When RbGeI3 (space group Cc) is calculated with r2SCAN+rVV10, the mean refractive index change per unit pressure is 196.38 10⁻³ per GPa, the max. stress optical coefficient (SOC) is 247.54 per TPa, the maximum acousto-optic figure of merit M2 for longitudinal waves is 2042.52 10⁻¹⁵ s³/kg and the Brillouin figure (n⁷p²/ρv)_max is 12757 10⁻⁹ m² s/kg.

We ran r2SCAN+rVV10 on defect chalcopyrite CdAl2Te4 (space group I-4) and found that its mean refractive index change per unit pressure is 27.11 10⁻³ per GPa, its max. stress optical coefficient (SOC) is 43.1 per TPa, its maximum acousto-optic figure of merit M2 for longitudinal waves is 34.74 10⁻¹⁵ s³/kg and its Brillouin figure (n⁷p²/ρv)_max is 900 10⁻⁹ m² s/kg.

When rock-salt CsF is calculated with r2SCAN+rVV10, the mean refractive index change per unit pressure is 14.15 10⁻³ per GPa, the max. stress optical coefficient (SOC) is 5.7 per TPa, the maximum acousto-optic figure of merit M2 for longitudinal waves is 7.74 10⁻¹⁵ s³/kg and the Brillouin figure (n⁷p²/ρv)_max is 89.0 10⁻⁹ m² s/kg.

When gamma-TeO2 is calculated with r2SCAN, the mean refractive index change per unit pressure is 36.07 10⁻³ per GPa, the max. stress optical coefficient (SOC) is 23.37 per TPa, the maximum acousto-optic figure of merit M2 for longitudinal waves is 79.92 10⁻¹⁵ s³/kg and the Brillouin figure (n⁷p²/ρv)_max is 862.4 10⁻⁹ m² s/kg.

We ran r2SCAN+rVV10 on FrCl3 (space group R-3m) and found that its mean refractive index change per unit pressure is 56.46 10⁻³ per GPa, its maximum acousto-optic figure of merit M2 for longitudinal waves is 232.84 10⁻¹⁵ s³/kg and its Brillouin figure (n⁷p²/ρv)_max is 1564.4 10⁻⁹ m² s/kg.

When Cs3AgO (space group P63/mmc) is calculated with r2SCAN+rVV10, the mean refractive index change per unit pressure is 86.09 10⁻³ per GPa, the max. stress optical coefficient (SOC) is 20.36 per TPa, the maximum acousto-optic figure of merit M2 for longitudinal waves is 137.96 10⁻¹⁵ s³/kg and the Brillouin figure (n⁷p²/ρv)_max is 1164 10⁻⁹ m² s/kg.

We ran r2SCAN+rVV10 on NaInSe2 (space group R-3m) and found that its mean refractive index change per unit pressure is 1.75 10⁻³ per GPa, its max. stress optical coefficient (SOC) is 12.07 per TPa, its maximum acousto-optic figure of merit M2 for longitudinal waves is 12.56 10⁻¹⁵ s³/kg and its Brillouin figure (n⁷p²/ρv)_max is 180 10⁻⁹ m² s/kg.

When SrZnAsF (space group P4/nmm) is calculated with r2SCAN, the mean refractive index change per unit pressure is -3.86 10⁻³ per GPa, the max. stress optical coefficient (SOC) is 31.7 per TPa and the maximum acousto-optic figure of merit M2 for longitudinal waves is 23.74 10⁻¹⁵ s³/kg.

We ran r2SCAN+rVV10 on Ba2NHI2 (space group P21/c) and found that its mean refractive index change per unit pressure is 28.47 10⁻³ per GPa, its maximum acousto-optic figure of merit M2 for longitudinal waves is 32.9 10⁻¹⁵ s³/kg and its Brillouin figure (n⁷p²/ρv)_max is 435.4 10⁻⁹ m² s/kg.

We ran r2SCAN+rVV10 on CaPb2TeO6 (space group P21/c) and found that its mean refractive index change per unit pressure is 4.93 10⁻³ per GPa, its max. stress optical coefficient (SOC) is 15.24 per TPa, its maximum acousto-optic figure of merit M2 for longitudinal waves is 13.6 10⁻¹⁵ s³/kg and its Brillouin figure (n⁷p²/ρv)_max is 141.6 10⁻⁹ m² s/kg.

We ran r2SCAN+rVV10 on BaSbSe2I (space group P212121) and found that its mean refractive index change per unit pressure is 141.64 10⁻³ per GPa, its max. stress optical coefficient (SOC) is 188.6 per TPa, its maximum acousto-optic figure of merit M2 for longitudinal waves is 1485.38 10⁻¹⁵ s³/kg and its Brillouin figure (n⁷p²/ρv)_max is 7061.3 10⁻⁹ m² s/kg.

We ran r2SCAN+rVV10 on BaIBr (space group Pnma) and found that its mean refractive index change per unit pressure is 22.36 10⁻³ per GPa, its max. stress optical coefficient (SOC) is 9.58 per TPa, its maximum acousto-optic figure of merit M2 for longitudinal waves is 16.45 10⁻¹⁵ s³/kg and its Brillouin figure (n⁷p²/ρv)_max is 274 10⁻⁹ m² s/kg.